Calculations on tetragonal BaGaAlS4 (P4/nbm) (absolute temperature 600 K) with r2SCAN+rVV10 yield a lattice thermal conductivity κL in the a direction of 1.4 W/(m K), a lattice thermal conductivity κl in the b direction of 1.4 W/(m K) and a lattice thermal conductivity along the c axis of 4.0 W/(m K).
Calculations on tetragonal Rb2NiF4 (I4/mmm) (absolute temperature 300 K) with r2SCAN+U yield a lattice thermal conductivity κL in the a direction of 3.5 W/(m K), a lattice thermal conductivity κl in the b direction of 3.5 W/(m K) and a lattice thermal conductivity along the c axis of 2.0 W/(m K).